compound  space group  theory  remark  result  observed
CoTe2I4  P2/c  r²SCAN+U+rVV10  -  computed band gap 1.44 eV  -
Mg2NiGe  P63/mmc  DFT-r2SCAN  -  net moment 0.00 μB/atom  -
trigonal CdSi5P5Cl2  P3m1, No. 156  r²SCAN+rVV10  -  net moment 0.00 μB/atom  -
trigonal SrCdBiH  P3m1, No. 156  DFT-r2SCAN  -  volume 25.2 Å³/atom  -
trigonal MgCl2  P-31m, No. 162  r²SCANh  -  computed band gap 6.12 eV  MgCl2 (R-3m): band gap 9.2 eV
rhombohedral TaB2  R-3m, No. 166  DFT-PBE  -  computed band gap 0.00 eV  TaB2 (phase not stated): band gap 0 eV (metallic, no gap)
VCr2SiB4  Pmmm  DFT-PBE  -  volume 8.5 Å³/atom  -
NaAgAl2S4  Pc  DFT-r2SCAN  -  net moment 0.00 μB/atom  -
RbLiCrO4  P31c  DFT-r2SCAN  -  density 3.02 g/cm³; energy above competing phases -11 meV/atom; cohesive energy 4.61 eV/atom  -
orthorhombic ReCoB  Pnma, No. 62  DFT-PBE  -  shear modulus 129 GPa; Young's modulus 344 GPa  -
monoclinic LiMn2N2  Pc, No. 7  DFT-r2SCAN  -  computed band gap 0.26 eV  -
DyScS3  R32  DFT-HSE06  4f levels left out  computed least direct gap 3.12 eV  -